Ba₂Ga₃Al₄Ge (No. 115), neutral antisite gallium on the aluminum sublattice (Ga_Al) (site 3 of 3), 40-atom cell by optB88-vdW -> N(E) within ~0.4 eV of EF 0.270 states/eV per atom
CaCuPd₃Zn₂ (No. 42) by N12 -> N(E) within ~0.4 eV of EF 0.348 states/eV per atom, mixing energy relative to CaCu₄Zn₂ and CaPd₄Zn₂ in the I4/mmm structure -36.58 meV per atom
La₃Rh₂PtSn₃ (No. 157), neutral antisite platinum on the rhodium sublattice (Pt_Rh), 27-atom cell by DFT (PBEsol) -> N(E) within ~0.4 eV of EF 0.477 states/eV per atom
La₃RhAl₃Ge₂ (No. 157), neutral antisite aluminum on the germanium sublattice (Al_Ge), 27-atom cell by DFT (PBEsol) -> N(E) within ~0.4 eV of EF 0.499 states/eV per atom
Sc₃MnAl₃Si₂ (No. 157) by DFT (LDA) (remark: not the ground state) -> N(E) within ~0.4 eV of EF 0.544 states/eV per atom, electron spin polarization in an energy window around EF -43.04 %, highest spin moment of any atom 2.172 μB
LaAl₃Ge₂ (No. 194), silicon substitutional on aluminum (Si_Al) (7-fold site), 1 in 18 by rev-vdW-DF2 -> N(E) within ~0.4 eV of EF 0.421 states/eV per atom
Ba₂PdAg₃Bi₄ (No. 115), magnesium substitutional on silver (Mg_Ag) (4-fold site), 16.7% Mg by DFT (PBEsol) (remark: doubtful) -> N(E) within ~0.4 eV of EF 0.346 states/eV per atom
NiAsS (No. 198) by BEEF-vdW -> N(E) within ~0.4 eV of EF 0.520 states/eV per atom
BaIrIn₄ (No. 51), mercury substitutional on indium (Hg_In) (next to 2 Ir), 1 in 16 by hybrid DFT (HSE06) -> N(E) within ~0.4 eV of EF 0.338 states/eV per atom
Ca2Au3Bi (P6/mmm), Zr substituting for Ca (next to 12 Au and 2 Ca), 1 in 12 by DFT (r2SCAN) (remark: doubtful) -> N(E) within ~0.4 eV of EF 0.330 states/eV per atom
TaMo3Si2Ge6 (Pm) by DFT (PBEsol) -> N(E) within ~0.4 eV of EF 0.223 states/eV per atom
Zr5CuSb3 (P63/mcm) by r2SCAN+SOC -> N(E) within ~0.4 eV of EF 0.550 states/eV per atom
CuAl₃ (No. 164), silicon substitutional on aluminum (Si_Al) (site 3 of 7), 2.08% Si by r2SCAN+rVV10 -> N(E) within ~0.4 eV of EF 0.333 states/eV per atom
Ti₃Ru₈Al₅ (No. 107), zinc substitutional on aluminum (Zn_Al) (site 1 of 5), 1 in 10 by DFT (r2SCAN) -> N(E) within ~0.4 eV of EF 0.674 states/eV per atom
TaWMo₃N₅ (No. 156), titanium substitutional on tungsten (Ti_W), 1 in 4 by hybrid DFT (HSE06) -> N(E) within ~0.4 eV of EF 0.374 states/eV per atom
MgAg₃Ga₃ (No. 148) by DFT (PBEsol) -> N(E) within ~0.4 eV of EF 0.241 states/eV per atom
Hf₃SSe₃Te₂ (No. 156), neutral sulfur vacancy defect (Vac_S), 36-atom cell by rev-vdW-DF2 -> N(E) within ~0.4 eV of EF 0.318 states/eV per atom
LaRh3In4 (Im-3m) by hybrid DFT (HSE06) -> N(E) within ~0.4 eV of EF 0.792 states/eV per atom
MgPd₇Sb₂As₂ (No. 12), lead substitutional on arsenic (Pb_As), 1 in 8 by DFT (r2SCAN) -> N(E) within ~0.4 eV of EF 0.427 states/eV per atom
RhPdCuIn (No. 216), zinc substitutional on indium (Zn_In), 25% Zn by HSE03 (remark: doubtful) -> N(E) within ~0.4 eV of EF 0.330 states/eV per atom
ordered KHf₀.₅Ti₀.₅S₂ (No. 10) by DFT (r2SCAN) -> N(E) within ~0.4 eV of EF 0.558 states/eV per atom, mixing energy relative to KHfS₂ and KTiS₂ in the R3̄m structure -13.37 meV per atom
YAl₄Sn (No. 216), neutral tin vacancy defect (Vac_Sn), 48-atom cell by DFT (r2SCAN) -> N(E) within ~0.4 eV of EF 0.564 states/eV per atom
ordered CuIn₁.₅Ga₀.₅ (No. 115), neutral antisite indium on the gallium sublattice (In_Ga), 24-atom cell by HISS -> N(E) within ~0.4 eV of EF 0.252 states/eV per atom
Mg₂LaSi₂ (No. 123), neutral silicon vacancy defect (Vac_Si), 40-atom cell by hybrid DFT (HSE06) -> N(E) within ~0.4 eV of EF 0.267 states/eV per atom